Computed values

HfO2(-111) (monoclinic, hydroxylated, terminal OH 2.3/nm², bridging OH 2.3/nm²), band of the rock of CH3 bonded to Si (mixed with the antisymmetric Si-C stretch of CH3 bonded to Si; the 2nd highest in wavenumber of 3 such; 2 modes per cell) at the reacting site after the step O-H* + SiMe3(NMe2) → O-SiMe3* + HNMe2, 1.3 nm² per periodic cell; r2SCAN+rVV10 (remark: such values missed their lab check in r2SCAN+rVV10; the product may have lower forms); harmonic vibrational frequency (intensity-weighted average): 748 cm^-1; harmonic frequency of the deuterated isotopologue (D replacing H): 614 cm^-1
AlN(10-10) surface with each top-layer Al capped by one NH2 and each top-layer N by one H, band of the wag of NH2 bonded to Al and Mo (mixed with the twist of NH2 bonded to Al and Mo; one mode per cell) at the reacting site after the step N-H* + MoO2Cl2 → N-MoO2Cl* + HCl, 0.9 nm² per periodic cell; GGA-PBEsol (remark: the product may have lower forms); wave number (harmonic): 914 cm^-1
corundum (alumina), nearest-neighbor C_Al–V_O pair, charge +1, C1 symmetry, local vibrational mode: the 2nd highest of 2, mainly a stretch of O-C; RPBE at r2SCAN's lattice (remark: its lab check passed, but had no case like this); wave number within the harmonic approximation: 1070 cm^-1
adsorbate-free Si(001)-(2x1), band of the wag of SiH2 bonded to Si (mixed with the wag of H bonded to two Si; one mode per cell) at the reacting site after the step Si2H6(g) → Si2H5* + H* (at the two atoms of one dimer (bare Si and bare Ge)), 2.4 nm² per periodic cell; r2SCAN+rVV10 (remark: the product may have lower forms); wave number (harmonic): 808 cm^-1; harmonic frequency of the deuterated isotopologue (D replacing H): 595 cm^-1
4H-silicon carbide (P6_3mc, #186), C_i defect, 4H polytype, charge +2, Cs symmetry, local vibrational mode: the highest of 2, mainly a stretch of C-C; r2SCAN meta-GGA; wave number within the harmonic approximation: 1744 cm^-1; vibrational frequency in the harmonic approximation with the defect's C labelled as ¹³C rather than ¹²C: 1710 cm^-1; wavenumber ν̃ in the harmonic approximation (C-13 replacing one C-12 atom 1.27 Å away from the defect's C): 1710 cm^-1
H-terminated Ge(111) (one H per surface Ge atom), band of the bend of GeH bonded to three Ge (18 modes per cell), 1.2 nm² per periodic cell; GGA-PBEsol; harmonic vibrational frequency (intensity-weighted average): 540 cm^-1
hexagonal gallium nitride, nearest-neighbor Li_Ga–H_i pair, charge -1, C3v symmetry, local vibrational mode: the highest of 6, mainly a stretch of N-H; HSE06 at r2SCAN's lattice; wave number within the harmonic approximation: 3610 cm^-1
OH-terminated amorphous SiO2 (4.1 OH nm⁻²), band of the rock of CH3 bonded to Si (mixed with the antisymmetric Si-C stretch of CH3 bonded to Si; the 3rd highest in wavenumber of 3 such; one mode per cell) at the reacting site before the step O-H* + O-SiMe2(NMe2)* → (O)2SiMe2* + HNMe2 (earlier: SiMe2(NMe2)2 binds at O-H and loses NMe2 as HNMe2), 1.5 nm² per periodic cell; GGA-PBEsol (remark: such values missed their lab check in r2SCAN+rVV10; one small patch, and a learned potential made the glass); wave number (harmonic): 665 cm^-1
HfZrO4 (Pc), interstitial H next to interstitial H, polar orthorhombic phase, Hf and Zr in alternate (001) planes, charge 0, C1 symmetry, local vibrational mode: the 2nd highest of 4, a rattling of H2 mixed with its rotation, which is far from harmonic; RPBE at r2SCAN's lattice; wave number within the harmonic approximation: 1175 cm^-1
sinoite (disilicon dinitride oxide), nearest-neighbor N_O–N_O pair, charge +2, C1 but nearly Cs symmetry, local vibrational mode: the 2nd highest of 2, in a phonon gap; HSE06 at r2SCAN's lattice (remark: its lab check passed, but had no case like this); wave number within the harmonic approximation: 855 cm^-1
InGaZnO4 (P2/m), Al on Ga's site next to a vacancy of O, Ga and Zn ordered in rows, charge +2, C1 symmetry, local vibrational mode: the 4th highest of 4, mostly of atoms other than the defect's Al; r2SCAN meta-GGA (remark: its lab check passed, but had no case like this; the structure may be metastable in r2SCAN; may lie within the host's longitudinal optical band); wave number within the harmonic approximation: 711 cm^-1
β-silicon nitride, nearest-neighbor C_Si–P_Si pair, charge -1, C1 symmetry, local vibrational mode: the 3rd highest of 5, in a phonon gap; HSE06 at r2SCAN's lattice (remark: its lab check passed, but had no case like this); wave number within the harmonic approximation: 825 cm^-1
gaseous COBr2⁺, doublet, in loosely held pieces, cation of: carbonyl bromide; ωB97X-D3(BJ); harmonic vibrational wavenumber (mode 1 of 6, in increasing order): 54 cm^-1; harmonic vibrational wavenumber (mode 2 of 6, in increasing order): 76 cm^-1; harmonic vibrational wavenumber (mode 3 of 6, in increasing order): 407 cm^-1; harmonic vibrational wavenumber (mode 4 of 6, in increasing order): 450 cm^-1; harmonic vibrational wavenumber (mode 5 of 6, in increasing order): 625 cm^-1; harmonic vibrational wavenumber (mode 6 of 6, in increasing order): 2338 cm^-1
rutile GeO2 (P42/mnm), Ga on Ge's site next to interstitial H, charge 0, C1 symmetry, local vibrational mode: the highest of 3, mainly a stretch of O-H; HSE06 at r2SCAN's lattice; wave number within the harmonic approximation: 3470 cm^-1
cuprite (cuprous oxide), N_O defect, charge -1, Td symmetry, local vibrational mode: the only one, 3-fold degenerate; HSE06 at r2SCAN's lattice (remark: its lab check passed, but had no case like this); wave number within the harmonic approximation: 705 cm^-1
gaseous InHCl⁺, singlet, cation of: chlorohydridoindium; ωB97X-D3(BJ); harmonic vibrational wavenumber (mode 1 of 4, in increasing order): 440 cm^-1; harmonic vibrational wavenumber (mode 2 of 4, in increasing order): 443 cm^-1; harmonic vibrational wavenumber (mode 3 of 4, in increasing order): 464 cm^-1; harmonic vibrational wavenumber (mode 4 of 4, in increasing order): 2074 cm^-1
H-terminated diamond(111) (one H per surface C atom), band of the C-H stretch of CH bonded to three C (5 modes per cell) at the reacting site before the step C-H* + MoO2Cl2 → C-MoO2Cl* + HCl, 0.9 nm² per periodic cell; rev-vdW-DF2; harmonic vibrational frequency (intensity-weighted average): 2848 cm^-1
gaseous AsHF2, name: difluoroarsine; ωB97X-D3(BJ); harmonic vibrational wavenumber (mode 1 of 6, in increasing order): 267 cm^-1; harmonic vibrational wavenumber (mode 2 of 6, in increasing order): 689 cm^-1; harmonic vibrational wavenumber (mode 3 of 6, in increasing order): 714 cm^-1; harmonic vibrational wavenumber (mode 4 of 6, in increasing order): 832 cm^-1; harmonic vibrational wavenumber (mode 5 of 6, in increasing order): 867 cm^-1; harmonic vibrational wavenumber (mode 6 of 6, in increasing order): 2192 cm^-1
gaseous InBr3, name: indium tribromide; ωB97X-D3(BJ); harmonic vibrational wavenumber (mode 1 of 6, in increasing order): 63 cm^-1; harmonic vibrational wavenumber (mode 2 of 6, in increasing order): 64 cm^-1; harmonic vibrational wavenumber (mode 3 of 6, in increasing order): 82 cm^-1; harmonic vibrational wavenumber (mode 4 of 6, in increasing order): 227 cm^-1; harmonic vibrational wavenumber (mode 5 of 6, in increasing order): 304 cm^-1; harmonic vibrational wavenumber (mode 6 of 6, in increasing order): 304 cm^-1
gaseous AsOF⁻, doublet, anion of: fluorooxoarsenic; ωB97X-D3(BJ); harmonic vibrational wavenumber (mode 1 of 3, in increasing order): 276 cm^-1; harmonic vibrational wavenumber (mode 2 of 3, in increasing order): 509 cm^-1; harmonic vibrational wavenumber (mode 3 of 3, in increasing order): 926 cm^-1
clean Ru(0001), band of the in-plane vibration of H bonded to three Ru (the lower in wavenumber of 2 such; one mode per cell) at the reacting site after the step EtSH → SEt* + H* (EtSH dissociates at a bond to H), 1.0 nm² per periodic cell; rev-vdW-DF2 (remark: such values missed their lab check in r2SCAN+rVV10; the product may have lower forms); wave number (harmonic): 740 cm^-1
gaseous NbBr2, name: niobium dibromide; ωB97X-D3(BJ); harmonic vibrational wavenumber (mode 1 of 3, in increasing order): 21 cm^-1; harmonic vibrational wavenumber (mode 2 of 3, in increasing order): 230 cm^-1; harmonic vibrational wavenumber (mode 3 of 3, in increasing order): 336 cm^-1
bixbyite scandium oxide, H_i defect, charge +1, C1 symmetry, local vibrational mode: the 2nd highest of 3, a bend or wag of H across its bond to O; PBEsol at r2SCAN's lattice; wave number within the harmonic approximation: 1121 cm^-1
H:Si0.5Ge0.5(100)-2×1 with both atoms of every dimer singly H-terminated, gain peak (mostly the antisymmetric N-C stretch of CH3 bonded to N) in the infrared difference spectrum (after less before, reacting groups only, field normal to the surface, 20 cm-1 line width) of the step Si-H* + Hf(NMe2)4 → Si-Hf(NMe2)3* + HNMe2, 1.2 nm² per periodic cell; r2SCAN+rVV10 (remark: one random arrangement of the alloy; the product may have lower forms); wave number (harmonic): 1180 cm^-1